At the LDA level, cubic TiCaS₃ in Pm3̄m (remark: without LO-TO splitting) shows a highest Γ-point phonon frequency of 402 cm⁻¹. According to PBEsol, vacancy-ordered double perovskite PtRb₂Cl₆ (biaxially strained by +1% in the (001) plane, cell otherwise fixed) (remark: without LO-TO splitting) has a highest Γ-point phonon frequency of 337 cm⁻¹. According to HSE06, trigonal In₂TaTi₃C₂ in P3m1 (remark: without LO-TO splitting) has a highest Γ-point phonon frequency of 666 cm⁻¹. According to PET-OMAD-S (machine-learned potential), AgIn5 in P4/mmm (remark: without LO-TO splitting) has a highest Γ-point phonon frequency of 116 cm⁻¹. According to r²SCAN, tetragonal Np in P4/nmm (+2.4% isotropic strain within the (001) plane) (remark: without LO-TO splitting) has a highest Γ-point phonon frequency of 132 cm⁻¹. At the PBEsol level, monoclinic Zr₂HfN₃ in P2₁/m (remark: without LO-TO splitting) shows a highest Γ-point phonon frequency of 526 cm⁻¹. According to SevenNet-0 (machine-learned potential), tetragonal RuMo₈ in I4/mmm (remark: without LO-TO splitting) has a highest Γ-point phonon frequency of 194 cm⁻¹. According to rVV10, monoclinic C₁₄H₁₈Ag₂Cl₄N₂ in C2/m (remark: without LO-TO splitting) has a highest Γ-point phonon frequency of 3116 cm⁻¹. At the SevenNet-0 (machine-learned potential) level, rhombohedral Cu₆Se in R3̄m (remark: doubtful: it relaxed to a cell whose proportions differ from the given one's by over 8%; without LO-TO splitting) shows a highest Γ-point phonon frequency of 217 cm⁻¹. According to CHGNet 0.3.0 (machine-learned potential), orthorhombic Ca₂OS in Pmmn (remark: without LO-TO splitting) has a highest Γ-point phonon frequency of 359 cm⁻¹. According to r²SCAN, cubic MoTl₄S₄ in P4̄3m (remark: doubtful; without LO-TO splitting) has a highest Γ-point phonon frequency of 360 cm⁻¹. According to HSE06, tetragonal TaYGe in P4/nmm (remark: without LO-TO splitting) has a highest Γ-point phonon frequency of 213 cm⁻¹.